Relaxed structures from a DFT study of Ga on Si's site at the threading edge (a-type) dislocation in SiC (P63mc)

They can include metastable forms and reference structures, such as a clean host or a free molecule. Learned potentials proposed many of the starting structures, and made any amorphous part.

The defect in the dipole's cell (C240GaSi239, charge +1), relaxed in r2SCAN:
480
Lattice="13.9724 -16.1839 0.0157 16.7774 16.1839 -0.0009 0 0 10.0766" pbc="T T T"
Si 21.333 -8.542 0.016
Si 19.74 -5.748 0.022
Si 22.877 -5.729 0.021
Si 3.003 -3.272 0.004
Si 8.899 -3.327 0.008
Si 11.848 -3.2 0.008
Si 18.02 -3.058 0.01
Si 21.293 -2.868 0.035
Si 9.95 -0.523 0.006
Si 12.97 -0.452 0.006
Si 26.488 -0.405 0.015
Si 19.158 -0.261 0.042
Si 23.33 -0.283 0.033
Si 4.051 2.105 0.012
Si 7.659 2.098 0.024
Si 10.863 2.24 0.003
Si 9.018 4.913 0.003
Si 4.8 -0.776 0.076
Si 7.107 -0.8 0.109
C 5.952 -3.476 1.847
C 22.626 2.521 1.828
C 19.729 2.597 1.822
C 14.843 -13.97 1.9
C 13.497 -11.277 1.898
C 16.63 -11.318 1.909
C 10.433 -11.247 1.885
C 9.001 -8.59 1.878
C 12.038 -8.604 1.891
C 15.115 -8.594 1.902
C 18.232 -8.572 1.909
C 21.333 -8.535 1.914
C 7.482 -6.008 1.873
C 10.501 -5.959 1.886
C 13.526 -5.906 1.897
C 16.611 -5.852 1.905
C 19.747 -5.731 1.914
C 22.878 -5.723 1.913
C 8.901 -3.358 1.884
C 3.014 -3.269 1.885
C 11.848 -3.224 1.895
C 14.88 -3.17 1.898
C 17.999 -3.067 1.902
C 24.595 -3.057 1.901
C 7.285 -0.753 1.938
C 4.667 -0.688 1.925
C 1.824 -0.497 1.875
C 10.037 -0.542 1.886
C 12.987 -0.46 1.892
C 16.017 -0.401 1.898
C 26.492 -0.408 1.907
C 29.57 -0.446 1.9
C 23.36 -0.278 1.929
C 19.025 -0.161 1.888
C 4.112 2.091 1.897
C 7.522 2.06 1.906
C 10.796 2.215 1.895
C 13.905 2.29 1.884
C 25.497 2.318 1.874
C 28.512 2.251 1.891
C 16.885 2.378 1.864
C 5.826 4.813 1.896
C 8.987 4.889 1.904
C 12.114 4.975 1.892
C 15.173 5.027 1.88
C 24.206 5.039 1.866
C 18.161 5.106 1.865
C 21.187 5.144 1.864
C 10.467 7.685 1.896
C 13.565 7.699 1.887
C 16.612 7.714 1.878
C 19.649 7.692 1.872
C 22.725 7.651 1.871
C 21.196 10.214 1.87
C 18.171 10.328 1.88
C 12.046 10.398 1.892
C 15.132 10.377 1.885
C 16.808 13.03 1.885
C 13.75 13.065 1.887
C 21.326 -2.829 1.991
Si 13.208 -14.862 2.527
Si 11.923 -12.161 2.524
Si 15.019 -12.188 2.524
Si 10.502 -9.486 2.522
Si 13.564 -9.496 2.526
Si 16.669 -9.501 2.529
Si 19.79 -9.512 2.529
Si 8.999 -6.854 2.52
Si 5.945 -6.815 2.517
Si 12.026 -6.836 2.525
Si 15.086 -6.793 2.528
Si 18.201 -6.726 2.534
Si 21.316 -6.671 2.535
Si 4.443 -4.251 2.513
Si 7.45 -4.292 2.514
Si 10.415 -4.208 2.522
Si 13.402 -4.12 2.526
Si 16.488 -4.045 2.533
Si 26.124 -3.994 2.536
Si 22.951 -3.879 2.545
Si 5.969 -1.777 2.51
Si 8.723 -1.612 2.522
Si 3.181 -1.509 2.532
Si 11.577 -1.439 2.522
Si 14.577 -1.384 2.523
Si 17.695 -1.29 2.53
Si 24.844 -1.29 2.535
Si 27.976 -1.346 2.532
Si 5.733 0.96 2.469
Si 9.303 1.183 2.506
Si 2.372 1.25 2.505
Si 12.459 1.316 2.515
Si 15.498 1.376 2.513
Si 26.925 1.361 2.524
Si 18.429 1.52 2.501
Si 23.949 1.472 2.522
Si 21.149 1.849 2.549
Si 4.215 3.908 2.502
Si 7.43 3.894 2.503
Si 10.605 4.019 2.512
Si 13.695 4.083 2.513
Si 16.713 4.145 2.507
Si 25.66 4.085 2.516
Si 19.685 4.304 2.507
Si 22.67 4.262 2.508
Si 8.931 6.727 2.519
Si 12.037 6.781 2.517
Si 15.104 6.804 2.515
Si 18.129 6.841 2.512
Si 24.237 6.776 2.515
Si 21.182 6.858 2.514
Si 19.66 9.416 2.516
Si 10.468 9.512 2.521
Si 13.581 9.487 2.518
Si 16.635 9.47 2.517
Si 15.248 12.149 2.518
Si 18.26 12.078 2.519
Si 17.049 14.803 2.516
Si 19.662 -3.867 2.551
Si 21.558 -0.926 2.591
C 5.951 -1.866 4.327
C 21.362 -0.124 4.347
C 21.217 1.501 4.326
C 13.256 -14.869 4.426
C 11.942 -12.17 4.419
C 15.035 -12.194 4.424
C 10.507 -9.496 4.412
C 13.569 -9.505 4.422
C 16.669 -9.51 4.431
C 19.792 -9.526 4.439
C 8.997 -6.871 4.403
C 12.021 -6.85 4.415
C 5.94 -6.83 4.397
C 15.077 -6.804 4.428
C 18.187 -6.755 4.441
C 21.314 -6.682 4.444
C 4.436 -4.281 4.385
C 7.449 -4.325 4.389
C 10.407 -4.236 4.404
C 13.374 -4.138 4.42
C 16.449 -4.059 4.437
C 26.147 -3.993 4.439
C 19.565 -3.942 4.422
C 23.017 -3.924 4.421
C 8.747 -1.689 4.402
C 3.223 -1.531 4.406
C 11.533 -1.466 4.416
C 14.523 -1.407 4.417
C 28.021 -1.356 4.425
C 17.635 -1.325 4.414
C 24.864 -1.286 4.423
C 5.668 1.046 4.415
C 9.276 1.18 4.423
C 2.408 1.254 4.417
C 12.408 1.303 4.419
C 15.451 1.354 4.411
C 26.975 1.352 4.418
C 18.398 1.482 4.399
C 24.017 1.485 4.406
C 4.218 3.917 4.413
C 7.42 3.867 4.417
C 10.591 4.006 4.416
C 13.678 4.064 4.413
C 16.707 4.116 4.404
C 25.674 4.079 4.41
C 19.708 4.215 4.385
C 22.665 4.214 4.384
C 8.925 6.71 4.422
C 12.034 6.766 4.417
C 15.103 6.787 4.409
C 18.135 6.808 4.397
C 21.177 6.834 4.391
C 24.233 6.759 4.399
C 19.658 9.399 4.394
C 10.476 9.49 4.426
C 13.587 9.478 4.415
C 16.644 9.454 4.404
C 15.272 12.138 4.41
C 18.277 12.065 4.399
C 17.098 14.787 4.411
Si 14.877 -13.976 5.048
Si 10.451 -11.25 5.043
Si 13.512 -11.285 5.044
Si 16.635 -11.327 5.042
Si 9 -8.599 5.04
Si 12.04 -8.613 5.043
Si 15.113 -8.605 5.046
Si 7.476 -6.027 5.039
Si 10.492 -5.977 5.042
Si 13.51 -5.919 5.045
Si 5.947 -3.521 5.044
Si 8.888 -3.415 5.047
Si 3.04 -3.284 5.033
Si 11.813 -3.243 5.043
Si 14.834 -3.188 5.047
Si 4.782 -0.707 5.001
Si 12.913 -0.476 5.047
Si 15.932 -0.415 5.042
Si 26.565 -0.408 5.049
Si 18.964 -0.203 5.036
Si 23.47 -0.194 5.049
Si 7.511 2.017 5.04
Si 4.113 2.104 5.023
Si 10.767 2.207 5.039
Si 28.556 2.242 5.048
Si 13.867 2.272 5.04
Si 16.858 2.349 5.046
Si 19.769 2.482 5.039
Si 22.64 2.491 5.028
Si 5.824 4.799 5.033
Si 8.976 4.863 5.03
Si 12.103 4.959 5.034
Si 15.163 5.009 5.034
Si 24.209 5.029 5.036
Si 18.17 5.067 5.032
Si 21.184 5.119 5.027
Si 22.718 7.64 5.035
Si 10.47 7.66 5.037
Si 13.567 7.687 5.036
Si 16.618 7.697 5.034
Si 19.649 7.68 5.033
Si 21.192 10.2 5.036
Si 18.182 10.32 5.033
Si 12.061 10.391 5.039
Si 15.148 10.367 5.036
Si 16.842 13.02 5.036
Si 13.788 13.057 5.037
Si 18.224 -8.597 5.051
Si 21.331 -8.555 5.052
Si 16.589 -5.868 5.052
Si 19.711 -5.785 5.053
Si 22.901 -5.761 5.055
Si 17.948 -3.103 5.058
Si 24.621 -3.067 5.06
Si 7.257 -1.009 5.093
Si 9.964 -0.561 5.064
Si 1.904 -0.506 5.056
Si 29.639 -0.453 5.054
Si 25.553 2.323 5.051
Ga 21.282 -3.221 5.153
C 14.864 -13.971 6.942
C 13.504 -11.274 6.934
C 16.628 -11.314 6.938
C 10.442 -11.244 6.928
C 9.005 -8.575 6.919
C 12.039 -8.597 6.93
C 15.114 -8.593 6.939
C 18.232 -8.585 6.949
C 7.482 -5.996 6.913
C 10.491 -5.945 6.923
C 13.517 -5.901 6.935
C 16.607 -5.857 6.947
C 5.949 -3.498 6.905
C 3.034 -3.281 6.902
C 8.866 -3.347 6.913
C 11.811 -3.22 6.927
C 14.855 -3.172 6.937
C 5.126 -0.785 6.875
C 6.768 -0.807 6.889
C 2.027 -0.512 6.938
C 9.81 -0.548 6.941
C 12.879 -0.471 6.933
C 29.666 -0.453 6.941
C 15.924 -0.425 6.925
C 26.582 -0.418 6.936
C 18.956 -0.328 6.901
C 23.531 -0.324 6.916
C 4.109 2.11 6.927
C 7.594 2.089 6.937
C 10.809 2.227 6.935
C 28.541 2.247 6.936
C 13.894 2.284 6.93
C 16.89 2.342 6.924
C 25.524 2.308 6.932
C 19.766 2.562 6.89
C 22.636 2.551 6.883
C 5.835 4.793 6.935
C 9.002 4.899 6.926
C 12.12 4.982 6.927
C 15.178 5.022 6.921
C 18.173 5.105 6.906
C 24.21 5.061 6.91
C 21.187 5.175 6.89
C 10.47 7.685 6.932
C 13.57 7.702 6.926
C 16.618 7.719 6.916
C 19.648 7.709 6.907
C 22.724 7.674 6.909
C 21.193 10.224 6.909
C 18.178 10.336 6.913
C 12.047 10.402 6.933
C 15.142 10.383 6.923
C 16.839 13.032 6.919
C 13.768 13.068 6.926
C 21.334 -8.549 6.951
C 19.744 -5.748 6.96
C 22.868 -5.722 6.962
C 17.996 -3.082 6.956
C 24.577 -3.054 6.957
C 21.281 -2.831 7.073
Si 4.574 -2.493 7.544
Si 24.139 3.336 7.549
Si 18.266 3.376 7.545
Si 21.203 3.486 7.537
Si 13.358 -13.05 7.568
Si 16.523 -13.115 7.571
Si 11.994 -10.366 7.564
Si 15.084 -10.395 7.567
Si 18.23 -10.439 7.571
Si 8.97 -10.307 7.559
Si 7.49 -7.707 7.558
Si 10.522 -7.699 7.562
Si 13.566 -7.692 7.565
Si 16.659 -7.679 7.569
Si 19.773 -7.62 7.575
Si 22.874 -7.586 7.576
Si 5.953 -5.18 7.56
Si 8.96 -5.091 7.565
Si 11.964 -5.004 7.563
Si 15.017 -4.971 7.567
Si 18.123 -4.896 7.574
Si 24.481 -4.858 7.574
Si 21.297 -4.772 7.615
Si 7.337 -2.543 7.567
Si 10.243 -2.329 7.564
Si 13.254 -2.261 7.563
Si 16.326 -2.211 7.565
Si 26.243 -2.191 7.569
Si 19.503 -2.075 7.587
Si 23.047 -2.074 7.585
Si 3.752 0.338 7.567
Si 8.09 0.336 7.586
Si 0.554 0.443 7.56
Si 11.241 0.449 7.569
Si 14.307 0.503 7.564
Si 25.153 0.544 7.569
Si 28.201 0.48 7.57
Si 17.319 0.572 7.558
Si 20.119 0.879 7.557
Si 22.329 0.861 7.556
Si 5.844 2.923 7.571
Si 9.135 3.09 7.559
Si 12.292 3.188 7.559
Si 15.338 3.244 7.558
Si 27.081 3.179 7.568
Si 7.393 5.77 7.557
Si 10.527 5.861 7.556
Si 13.624 5.914 7.555
Si 16.651 5.968 7.551
Si 19.663 5.996 7.55
Si 22.72 5.965 7.552
Si 21.188 8.515 7.554
Si 12.021 8.599 7.556
Si 15.1 8.611 7.554
Si 18.142 8.594 7.552
Si 19.724 11.16 7.553
Si 13.629 11.287 7.555
Si 16.699 11.263 7.554
Si 18.417 13.9 7.554
Si 15.373 13.959 7.554
C 8.958 -10.302 9.44
C 7.493 -7.693 9.438
C 10.524 -7.691 9.45
C 5.958 -5.15 9.431
C 8.978 -5.074 9.447
C 4.517 -2.479 9.427
C 7.395 -2.501 9.434
C 3.56 0.366 9.435
C 8.289 0.375 9.443
C 17.461 0.595 9.445
C 20.41 0.894 9.435
C 22.041 0.87 9.436
C 15.381 3.264 9.442
C 24.106 3.337 9.417
C 18.303 3.387 9.411
C 21.206 3.537 9.401
C 13.639 5.927 9.45
C 16.663 5.976 9.436
C 19.666 6.014 9.428
C 22.724 5.981 9.429
C 21.194 8.525 9.435
C 15.098 8.62 9.447
C 18.138 8.602 9.439
C 19.71 11.165 9.442
C 16.682 11.273 9.447
C 18.366 13.912 9.445
C 15.324 13.968 9.449
C 14.424 -15.728 9.46
C 16.491 -13.106 9.473
C 13.318 -13.04 9.463
C 11.979 -10.359 9.456
C 15.073 -10.386 9.468
C 18.23 -10.437 9.477
C 13.569 -7.681 9.462
C 16.664 -7.669 9.471
C 19.774 -7.604 9.48
C 22.875 -7.575 9.48
C 11.982 -4.987 9.458
C 15.038 -4.955 9.465
C 18.141 -4.879 9.476
C 21.301 -4.757 9.522
C 24.467 -4.849 9.475
C 10.296 -2.304 9.453
C 13.307 -2.242 9.459
C 16.378 -2.19 9.465
C 26.198 -2.181 9.468
C 19.551 -2.053 9.504
C 23.012 -2.065 9.495
C 11.353 0.472 9.451
C 14.405 0.522 9.456
C 28.112 0.488 9.464
C 25.017 0.556 9.468
C 5.849 2.883 9.468
C 9.17 3.108 9.467
C 12.335 3.206 9.457
C 27.038 3.189 9.451
C 7.395 5.776 9.464
C 10.54 5.875 9.461
C 12.02 8.609 9.456
C 13.611 11.296 9.452
Si 19.821 2.575 10.034
Si 22.58 2.552 10.036
Si 14.814 -13.965 10.087
Si 13.485 -11.266 10.084
Si 16.613 -11.308 10.089
Si 10.424 -11.232 10.079
Si 9 -8.565 10.076
Si 12.036 -8.587 10.081
Si 15.111 -8.584 10.085
Si 18.231 -8.579 10.088
Si 7.483 -5.972 10.078
Si 10.501 -5.935 10.081
Si 13.528 -5.888 10.083
Si 16.617 -5.844 10.086
Si 5.949 -3.434 10.062
Si 14.891 -3.153 10.083
Si 24.566 -3.043 10.086
Si 1.897 -0.499 10.069
Si 16.032 -0.398 10.083
Si 29.585 -0.443 10.088
Si 13.949 2.301 10.074
Si 25.469 2.323 10.071
Si 28.491 2.256 10.083
Si 16.945 2.367 10.06
Si 5.834 4.792 10.073
Si 12.14 4.995 10.075
Si 15.195 5.039 10.07
Si 18.189 5.118 10.063
Si 24.195 5.066 10.065
Si 21.191 5.203 10.068
Si 10.477 7.694 10.075
Si 13.574 7.713 10.073
Si 16.62 7.728 10.071
Si 19.651 7.727 10.072
Si 22.729 7.689 10.072
Si 21.198 10.246 10.074
Si 18.168 10.343 10.074
Si 12.041 10.411 10.074
Si 15.132 10.392 10.073
Si 16.805 13.043 10.075
Si 13.739 13.078 10.073

The defect in the dipole's cell (C240GaSi239, charge -1), relaxed in r2SCAN:
480
Lattice="13.9724 -16.1839 0.0157 16.7774 16.1839 -0.0009 0 0 10.0766" pbc="T T T"
Si 19.747 -5.764 0.013
Si 22.867 -5.741 0.014
Si 2.999 -3.269 0.006
Si 8.905 -3.326 0.01
Si 11.86 -3.198 0.009
Si 18.041 -3.064 0.011
Si 24.536 -3.042 0.014
Si 21.285 -2.936 0.019
Si 9.96 -0.524 0.007
Si 12.987 -0.452 0.008
Si 16.057 -0.4 0.015
Si 26.465 -0.4 0.018
Si 4.046 2.103 0.01
Si 7.663 2.094 0.023
Si 10.875 2.237 0.003
Si 9.022 4.907 0.001
Si 21.19 5.203 0.008
Si 16.794 13.047 0
Si 4.801 -0.774 0.076
Si 7.112 -0.8 0.111
Si 19.187 -0.271 0.063
Si 23.308 -0.277 0.057
C 19.741 2.597 1.832
C 22.643 2.563 1.837
C 14.836 -13.97 1.899
C 13.494 -11.276 1.897
C 16.627 -11.323 1.907
C 10.433 -11.239 1.888
C 9.007 -8.575 1.882
C 12.04 -8.6 1.893
C 15.116 -8.596 1.901
C 18.228 -8.587 1.906
C 21.333 -8.555 1.91
C 7.484 -6 1.877
C 10.507 -5.953 1.888
C 13.531 -5.906 1.896
C 16.615 -5.859 1.902
C 19.738 -5.772 1.912
C 22.877 -5.752 1.912
C 5.953 -3.471 1.85
C 8.907 -3.357 1.886
C 3.011 -3.264 1.888
C 11.857 -3.222 1.896
C 14.891 -3.174 1.898
C 18.017 -3.085 1.904
C 24.56 -3.063 1.906
C 21.289 -3.014 1.886
C 7.292 -0.757 1.938
C 4.669 -0.686 1.926
C 1.822 -0.496 1.876
C 10.044 -0.544 1.887
C 12.997 -0.463 1.894
C 16.031 -0.411 1.904
C 26.489 -0.408 1.908
C 29.565 -0.445 1.9
C 19.082 -0.201 1.91
C 23.401 -0.232 1.909
C 4.106 2.091 1.895
C 7.522 2.056 1.904
C 10.804 2.211 1.895
C 13.918 2.288 1.886
C 25.496 2.332 1.879
C 28.506 2.253 1.891
C 16.908 2.368 1.873
C 5.824 4.804 1.893
C 8.99 4.88 1.902
C 12.119 4.971 1.893
C 15.179 5.025 1.885
C 18.161 5.116 1.872
C 24.213 5.064 1.874
C 21.187 5.154 1.88
C 10.469 7.673 1.895
C 13.564 7.699 1.889
C 16.608 7.723 1.882
C 19.647 7.702 1.879
C 22.725 7.663 1.878
C 21.194 10.222 1.875
C 18.167 10.335 1.883
C 12.037 10.396 1.89
C 15.125 10.382 1.886
C 16.799 13.033 1.887
C 13.734 13.066 1.887
Si 13.195 -14.862 2.526
Si 11.916 -12.16 2.524
Si 15.014 -12.189 2.523
Si 10.502 -9.482 2.524
Si 13.564 -9.496 2.526
Si 16.668 -9.506 2.526
Si 19.79 -9.52 2.526
Si 5.945 -6.808 2.523
Si 9.004 -6.845 2.524
Si 12.031 -6.833 2.525
Si 15.093 -6.792 2.526
Si 18.205 -6.738 2.528
Si 21.315 -6.689 2.531
Si 7.453 -4.287 2.517
Si 4.441 -4.245 2.516
Si 10.424 -4.203 2.523
Si 13.416 -4.118 2.526
Si 16.51 -4.045 2.529
Si 26.092 -3.987 2.533
Si 19.702 -3.901 2.532
Si 22.887 -3.891 2.533
Si 5.972 -1.773 2.511
Si 8.731 -1.612 2.522
Si 3.179 -1.504 2.533
Si 11.59 -1.436 2.522
Si 14.599 -1.383 2.524
Si 17.734 -1.29 2.535
Si 24.798 -1.274 2.536
Si 27.957 -1.341 2.53
Si 5.723 0.966 2.469
Si 9.313 1.18 2.506
Si 2.362 1.251 2.505
Si 12.476 1.313 2.516
Si 15.524 1.368 2.518
Si 26.907 1.361 2.524
Si 18.473 1.49 2.512
Si 23.93 1.472 2.52
Si 4.211 3.906 2.5
Si 7.432 3.89 2.5
Si 10.611 4.015 2.511
Si 13.705 4.079 2.515
Si 16.727 4.136 2.514
Si 25.654 4.089 2.52
Si 19.684 4.299 2.525
Si 22.681 4.273 2.528
Si 8.933 6.719 2.516
Si 12.038 6.777 2.517
Si 15.105 6.803 2.518
Si 18.126 6.846 2.52
Si 24.242 6.788 2.522
Si 21.18 6.863 2.523
Si 19.657 9.422 2.521
Si 10.46 9.506 2.517
Si 13.572 9.491 2.517
Si 16.628 9.476 2.52
Si 18.252 12.083 2.521
Si 15.231 12.155 2.518
Si 17.04 14.806 2.515
Ga 21.33 -1.051 2.595
Si 21.181 1.891 2.617
C 5.955 -1.859 4.328
C 21.187 1.798 4.34
C 13.243 -14.866 4.425
C 11.937 -12.169 4.42
C 15.03 -12.192 4.423
C 10.507 -9.493 4.415
C 13.57 -9.503 4.421
C 16.671 -9.508 4.428
C 19.792 -9.531 4.435
C 9.006 -6.855 4.407
C 5.942 -6.815 4.403
C 12.027 -6.846 4.417
C 15.085 -6.801 4.426
C 18.202 -6.743 4.436
C 21.315 -6.696 4.439
C 4.435 -4.271 4.388
C 7.454 -4.316 4.393
C 10.419 -4.228 4.406
C 13.392 -4.134 4.421
C 16.484 -4.057 4.433
C 26.117 -3.994 4.436
C 19.684 -3.892 4.449
C 22.905 -3.885 4.45
C 8.758 -1.686 4.403
C 3.221 -1.524 4.408
C 11.55 -1.462 4.418
C 14.555 -1.404 4.42
C 27.998 -1.351 4.425
C 17.7 -1.31 4.424
C 24.821 -1.286 4.427
C 5.658 1.05 4.414
C 9.284 1.179 4.423
C 2.399 1.257 4.416
C 12.42 1.302 4.42
C 15.465 1.352 4.415
C 23.964 1.449 4.41
C 26.956 1.352 4.418
C 18.43 1.463 4.406
C 4.214 3.917 4.411
C 7.422 3.864 4.415
C 10.595 4.003 4.416
C 13.682 4.064 4.415
C 16.711 4.116 4.412
C 25.664 4.075 4.415
C 19.668 4.294 4.402
C 22.694 4.274 4.404
C 8.925 6.705 4.419
C 12.031 6.768 4.417
C 15.1 6.791 4.413
C 18.118 6.842 4.404
C 24.246 6.79 4.406
C 21.177 6.859 4.4
C 19.654 9.414 4.4
C 10.462 9.5 4.422
C 13.579 9.482 4.416
C 16.633 9.471 4.408
C 15.255 12.147 4.411
C 18.27 12.075 4.402
C 17.087 14.792 4.412
C 21.315 -1.073 4.591
Si 14.864 -13.976 5.046
Si 10.44 -11.255 5.044
Si 13.505 -11.286 5.043
Si 16.632 -11.324 5.04
Si 9.007 -8.584 5.044
Si 12.041 -8.611 5.044
Si 15.115 -8.602 5.044
Si 18.23 -8.588 5.046
Si 21.332 -8.556 5.048
Si 7.48 -6.019 5.043
Si 10.501 -5.969 5.045
Si 13.521 -5.916 5.045
Si 16.606 -5.863 5.048
Si 19.741 -5.758 5.048
Si 22.875 -5.737 5.049
Si 5.949 -3.515 5.046
Si 8.897 -3.411 5.049
Si 3.035 -3.278 5.035
Si 11.83 -3.238 5.044
Si 14.862 -3.183 5.045
Si 4.783 -0.701 5.001
Si 12.942 -0.477 5.047
Si 15.993 -0.421 5.038
Si 26.518 -0.412 5.042
Si 19.166 -0.253 5.03
Si 23.305 -0.279 5.035
Si 7.517 2.017 5.04
Si 4.105 2.107 5.022
Si 10.78 2.205 5.039
Si 28.534 2.24 5.046
Si 13.887 2.269 5.041
Si 16.891 2.33 5.045
Si 25.509 2.299 5.048
Si 22.634 2.53 5.034
Si 19.751 2.551 5.033
Si 5.823 4.798 5.03
Si 8.981 4.862 5.028
Si 12.109 4.959 5.034
Si 15.17 5.005 5.037
Si 18.154 5.103 5.042
Si 21.183 5.135 5.032
Si 24.217 5.058 5.045
Si 10.466 7.668 5.033
Si 13.564 7.689 5.036
Si 16.608 7.714 5.038
Si 19.645 7.691 5.038
Si 22.72 7.652 5.04
Si 21.191 10.209 5.04
Si 18.175 10.328 5.036
Si 12.046 10.394 5.036
Si 15.135 10.377 5.037
Si 16.828 13.026 5.036
Si 13.762 13.064 5.035
Si 17.996 -3.085 5.05
Si 24.579 -3.058 5.052
Si 21.293 -2.909 5.084
Si 7.266 -1.009 5.095
Si 9.979 -0.56 5.064
Si 1.895 -0.503 5.056
Si 29.617 -0.452 5.052
C 14.856 -13.971 6.941
C 13.501 -11.273 6.933
C 16.625 -11.317 6.936
C 10.44 -11.24 6.93
C 9.01 -8.564 6.924
C 12.041 -8.594 6.931
C 15.115 -8.594 6.937
C 18.232 -8.592 6.945
C 21.334 -8.56 6.947
C 7.485 -5.988 6.917
C 10.498 -5.938 6.926
C 13.523 -5.9 6.935
C 16.612 -5.861 6.944
C 19.743 -5.766 6.948
C 22.87 -5.74 6.95
C 5.95 -3.494 6.907
C 3.032 -3.275 6.905
C 8.872 -3.343 6.915
C 11.821 -3.217 6.928
C 14.868 -3.173 6.937
C 5.127 -0.783 6.876
C 6.773 -0.805 6.889
C 2.02 -0.509 6.938
C 9.82 -0.547 6.942
C 12.895 -0.471 6.934
C 29.654 -0.451 6.94
C 15.946 -0.427 6.926
C 26.566 -0.418 6.931
C 18.979 -0.33 6.908
C 23.508 -0.328 6.915
C 4.104 2.109 6.925
C 7.598 2.087 6.936
C 10.818 2.225 6.935
C 28.532 2.248 6.935
C 13.904 2.283 6.932
C 16.899 2.341 6.929
C 25.515 2.311 6.931
C 19.758 2.585 6.899
C 22.643 2.575 6.897
C 5.834 4.787 6.932
C 9.005 4.894 6.924
C 12.124 4.979 6.927
C 15.18 5.023 6.925
C 18.164 5.121 6.919
C 24.216 5.079 6.921
C 21.186 5.19 6.9
C 10.471 7.679 6.929
C 13.568 7.703 6.927
C 16.611 7.729 6.921
C 19.645 7.719 6.914
C 22.725 7.684 6.916
C 21.192 10.231 6.913
C 18.173 10.344 6.916
C 12.041 10.401 6.931
C 15.134 10.39 6.925
C 16.831 13.036 6.92
C 13.755 13.07 6.926
C 18.006 -3.088 6.951
C 24.567 -3.059 6.954
C 21.282 -2.909 6.989
Si 4.573 -2.49 7.546
Si 21.202 3.493 7.547
Si 13.347 -13.051 7.567
Si 16.515 -13.117 7.569
Si 11.99 -10.366 7.564
Si 15.08 -10.395 7.565
Si 18.228 -10.442 7.567
Si 8.971 -10.299 7.566
Si 7.492 -7.703 7.563
Si 10.526 -7.694 7.565
Si 13.569 -7.691 7.565
Si 16.662 -7.68 7.566
Si 19.774 -7.625 7.568
Si 22.875 -7.59 7.569
Si 5.954 -5.177 7.564
Si 8.964 -5.088 7.568
Si 11.973 -5.001 7.564
Si 15.028 -4.97 7.565
Si 18.134 -4.899 7.568
Si 24.469 -4.859 7.571
Si 21.297 -4.79 7.579
Si 7.34 -2.542 7.569
Si 10.253 -2.328 7.565
Si 13.27 -2.26 7.562
Si 16.346 -2.211 7.563
Si 26.222 -2.189 7.568
Si 19.516 -2.08 7.579
Si 23.033 -2.078 7.582
Si 3.747 0.338 7.566
Si 8.098 0.335 7.586
Si 0.541 0.443 7.559
Si 11.257 0.448 7.568
Si 14.333 0.499 7.563
Si 25.126 0.541 7.562
Si 28.18 0.479 7.567
Si 17.354 0.563 7.558
Si 20.124 0.897 7.558
Si 22.328 0.88 7.558
Si 5.844 2.921 7.569
Si 9.144 3.087 7.558
Si 12.305 3.185 7.559
Si 15.353 3.24 7.56
Si 27.066 3.178 7.566
Si 24.137 3.346 7.56
Si 18.269 3.384 7.557
Si 7.395 5.766 7.553
Si 10.532 5.858 7.554
Si 13.628 5.913 7.556
Si 16.649 5.974 7.559
Si 19.661 6.001 7.559
Si 22.719 5.97 7.561
Si 21.187 8.519 7.559
Si 12.018 8.599 7.555
Si 15.094 8.617 7.557
Si 18.138 8.599 7.557
Si 19.72 11.164 7.557
Si 13.618 11.291 7.555
Si 16.691 11.267 7.556
Si 18.409 13.903 7.555
Si 15.358 13.961 7.553
C 8.961 -10.292 9.446
C 7.495 -7.686 9.443
C 5.959 -5.146 9.435
C 4.516 -2.477 9.429
C 7.398 -2.501 9.436
C 3.558 0.364 9.434
C 8.294 0.372 9.443
C 20.417 0.9 9.44
C 22.042 0.885 9.44
C 15.391 3.264 9.446
C 18.306 3.395 9.422
C 24.108 3.352 9.426
C 21.207 3.545 9.411
C 16.661 5.984 9.443
C 19.666 6.022 9.438
C 22.724 5.989 9.438
C 21.193 8.532 9.441
C 15.093 8.625 9.449
C 18.135 8.608 9.444
C 19.707 11.17 9.446
C 16.676 11.277 9.449
C 18.361 13.913 9.446
C 15.314 13.969 9.449
C 14.419 -15.728 9.459
C 16.487 -13.109 9.472
C 13.313 -13.04 9.461
C 11.979 -10.355 9.456
C 15.071 -10.388 9.466
C 18.229 -10.447 9.473
C 10.529 -7.685 9.452
C 13.572 -7.68 9.461
C 16.666 -7.675 9.468
C 19.773 -7.624 9.473
C 22.876 -7.592 9.475
C 8.981 -5.071 9.45
C 11.988 -4.985 9.458
C 15.045 -4.958 9.463
C 18.147 -4.891 9.47
C 24.457 -4.857 9.472
C 21.298 -4.804 9.474
C 10.302 -2.305 9.454
C 13.317 -2.244 9.459
C 16.392 -2.196 9.466
C 26.181 -2.182 9.469
C 19.568 -2.075 9.49
C 22.988 -2.078 9.49
C 11.362 0.47 9.452
C 14.418 0.52 9.457
C 28.104 0.49 9.462
C 17.478 0.593 9.451
C 25.011 0.563 9.456
C 5.848 2.876 9.466
C 9.175 3.102 9.465
C 12.343 3.203 9.457
C 27.034 3.194 9.45
C 7.396 5.763 9.461
C 10.543 5.867 9.459
C 13.641 5.926 9.452
C 12.018 8.606 9.455
C 13.602 11.298 9.452
Si 14.805 -13.966 10.085
Si 13.481 -11.266 10.084
Si 16.61 -11.312 10.087
Si 10.42 -11.231 10.082
Si 9.003 -8.559 10.082
Si 12.038 -8.586 10.082
Si 15.113 -8.585 10.084
Si 18.233 -8.587 10.085
Si 21.334 -8.552 10.087
Si 7.485 -5.968 10.082
Si 10.507 -5.931 10.083
Si 13.536 -5.886 10.083
Si 16.626 -5.847 10.084
Si 5.95 -3.431 10.065
Si 14.907 -3.152 10.084
Si 1.89 -0.499 10.069
Si 29.571 -0.441 10.089
Si 13.965 2.297 10.077
Si 25.459 2.323 10.077
Si 28.479 2.255 10.083
Si 16.964 2.36 10.071
Si 19.828 2.574 10.056
Si 22.58 2.56 10.059
Si 5.834 4.785 10.07
Si 12.145 4.991 10.076
Si 15.201 5.036 10.075
Si 18.19 5.12 10.073
Si 24.196 5.072 10.076
Si 10.477 7.687 10.074
Si 13.572 7.713 10.074
Si 16.617 7.732 10.076
Si 19.649 7.73 10.079
Si 22.729 7.693 10.08
Si 21.196 10.25 10.079
Si 18.163 10.347 10.078
Si 12.03 10.411 10.073
Si 15.122 10.397 10.075
Si 13.719 13.083 10.074
